Formula  Space group  System  Theory  Remark  Result
TiAl3 (titanium trialuminide)  No. 139  tungsten substitutional on titanium, rich limits set by the pure elements or spontaneous vacancies, ignoring other compounds  r2SCAN  not checked against measurements  dissolution energy of W from bulk W (Ti-rich) 0.70 eV; dissolution energy of W from bulk W (Al-rich) -1.04 eV
organosilicate glass (SiCOH) with CH2 as a quarter of its bridges (modelled as Si32C16O48H32)  -  one Ar atom, at one cell's lowest site, centred 2.75 Å from the nearest atom of the undisturbed glass, closest contact Ar to H 2.84 Å  r2SCAN on r2SCAN+rVV10 geometries  not checked against measurements; the glass is a bond-switching model  solution energy E_sol (gas-phase reference, negative = bound) -0.08 eV
CuAl2 (copper dialuminide)  No. 140  cobalt substitutional on aluminum  PBEsol on r2SCAN geometries  not checked against measurements  defect formation energy of dissolved Co, chemical potentials fixed by bulk Co and bulk Al 0.76 eV
an extra Mo atom in amorphous Ru50Zr50  -  relaxed from the largest voids, mean over sites  RPBE on r2SCAN geometries  not checked against measurements; a learned potential made the glass  heat of solution relative to bulk Mo 0.93 eV
added Ru atom in a-SiBCN (8% H)  -  charge 0, mean over cells' lowest sites  PBEsol on r2SCAN geometries  not checked against measurements; the glass is a bond-switching model; the guest binds to a flaw of the glass in some cells; the glass settled further in some cells  heat of solution relative to bulk Ru 0.76 eV; incorporation energy relative to an isolated Ru atom -7.00 eV
an extra Sc atom in amorphous SiO2  -  charge +2, Fermi level at mid-gap, mean over cells' lowest sites  HSE06 on r2SCAN geometries  not checked against measurements; a learned potential made the glass  incorporation energy relative to an isolated Sc atom -4.01 eV
densified SiO2 glass  -  one Kr atom, at one cell's lowest site, centred 2.77 Å from the nearest atom of the undisturbed glass, closest contact Kr to O 2.93 Å  r2SCAN+rVV10  not checked against measurements; the glass is a bond-switching model  solution energy E_sol (gas-phase reference, negative = bound) 0.25 eV; zero-point energy correction to the solution energy 0.02 eV
fluorosilicate glass (SiOF) with 7% F (modelled as Si36F8O68)  -  one Kr atom, at one cell's lowest site, centred 3.35 Å from the nearest atom of the undisturbed glass, closest contact Kr to F 3.39 Å  r2SCAN on r2SCAN+rVV10 geometries  not checked against measurements; the glass is a bond-switching model  solution energy E_sol (gas-phase reference, negative = bound) -0.09 eV
HfN (hafnium nitride)  No. 225  zinc substitutional on hafnium, rich limits set by the pure elements or spontaneous vacancies, ignoring other compounds  RPBE on r2SCAN geometries  not checked against measurements  dissolution energy of Zn from bulk Zn (Hf-rich) 2.74 eV; dissolution energy of Zn from bulk Zn (N-rich) 1.97 eV
an extra Si atom in amorphous Ta2N  -  relaxed from the largest voids, mean over sites  PBEsol on r2SCAN geometries  not checked against measurements; a learned potential made the glass; the glass settled further at some sites  heat of solution relative to bulk Si -0.72 eV
Si-rich a-SiN:H with 13 at.% H (Si52N56H16 model)  -  one H2O molecule, at one cell's lowest site, centred 2.38 Å from the nearest atom of the undisturbed glass, closest contact H to N 2.06 Å  r2SCAN+rVV10  not checked against measurements; the glass is a bond-switching model; for the intact gas, which may also react with the glass  solution energy E_sol (gas-phase reference, negative = bound) -0.51 eV; zero-point energy correction to the solution energy 0.07 eV
added Ni atom in a-Al2O3  -  charge -1, Fermi level at mid-gap, mean over cells' lowest sites  PBEsol on r2SCAN geometries  not checked against measurements; a learned potential made the glass; this method may prefer other sites  heat of solution relative to bulk Ni 4.34 eV; incorporation energy relative to an isolated Ni atom -1.12 eV